orthorhombic Mn3Pt4Ni (Cmmm), +3.6% strain along [100], no Poisson relaxation | PBEsol | average DOS within approximately ±0.4 eV of the Fermi level: 0.894 states/eV per atom | highest spin magnetic moment among all atomic sites: 3.566 μ_B | stress along the uniaxial loading direction (positive for tension): 9.786 GPa
trigonal GeSi3C3Sn (P3m1), -3% strain along [0001], no Poisson relaxation | r²SCAN+rVV10 | average DOS within approximately ±0.4 eV of the Fermi level: 0.101 states/eV per atom
rhombohedral Sn3CuAg2 (R-3c) | HSE06 | average DOS within approximately ±0.4 eV of the Fermi level: 0.325 states/eV per atom
triclinic HfTiZr2O2 (P1), pressurized to 1.5 GPa | HSE03 | average DOS within approximately ±0.4 eV of the Fermi level: 0.270 states/eV per atom
orthorhombic Mn2PdAu3 (Cmmm) | PBEsol | average DOS within approximately ±0.4 eV of the Fermi level: 0.520 states/eV per atom | highest spin magnetic moment among all atomic sites: 3.865 μ_B
orthorhombic W3TaSi8 (Cmmm) | r²SCAN | average DOS within approximately ±0.4 eV of the Fermi level: 0.189 states/eV per atom
monoclinic Co5Ni7 (C2/m) | TM | average DOS within approximately ±0.4 eV of the Fermi level: 1.044 states/eV per atom | spin polarisation in the vicinity of the Fermi level: -68.36 % | highest spin magnetic moment among all atomic sites: 1.764 μ_B
orthorhombic PbCdSn2TeSe3 (Pmmm) | HSE06 (remark: doubtful) | average DOS within approximately ±0.4 eV of the Fermi level: 0.078 states/eV per atom
rhombohedral Ag5PdAl9 (R3), (10-10) plane strained biaxially by +3.6%, remaining dimensions unchanged | HSE06 | average DOS within approximately ±0.4 eV of the Fermi level: 0.272 states/eV per atom
cubic LiZrPdAl (P-43m) | PBEsol | average DOS within approximately ±0.4 eV of the Fermi level: 0.299 states/eV per atom
trigonal PbSi5Ge6 (P3m1), pressurized to 0.5 GPa | BEEF-vdW | average DOS within approximately ±0.4 eV of the Fermi level: 0.173 states/eV per atom
monoclinic TiAlN2 (Cm) | r²SCAN-L | average DOS within approximately ±0.4 eV of the Fermi level: 0.323 states/eV per atom